Formula	Functional	d_min(Al–Co), adsorbate Al to surface Co [angstrom]	Nearest-neighbor distance from adsorbate Al to surface Al [angstrom]	d_min(H–Co), adsorbate H to surface Co [angstrom]	d(Al–F) in the adsorbate [angstrom]	d(Al–H) in the adsorbate [angstrom]
AlHF adsorbed on the Al/Co termination of CoAl(110)	rev-vdW-DF2	2.30	2.78	1.53	1.66	2.01